Simulation summary

zincblende GaAs (F-43m), complex of nitrogen incorporated on the arsenic sublattice and selenium incorporated on the arsenic sublattice, spin-1/2 center with charge 0, near-Cs symmetry / hybrid DFT (HSE06) (remark: this charge is never the stable one; the cell is far too small for this state) / net spin on all the As atoms 0.37 electrons / net spin on all the Ga atoms 0.55 electrons / net spin on all the N atoms 0.07 electrons / net spin on all the Se atoms 0.02 electrons
wurtzite GaN (P6₃mc), complex of arsenic incorporated on the nitrogen sublattice and beryllium incorporated on the gallium sublattice, spin-1/2 center with charge 0, near-Cs symmetry / DD-PBE0 on HSE06 geometries / net spin on all the As atoms 0.45 electrons / net spin on all the Be atoms 0.07 electrons / net spin on all the Ga atoms 0.08 electrons / net spin on all the N atoms 0.40 electrons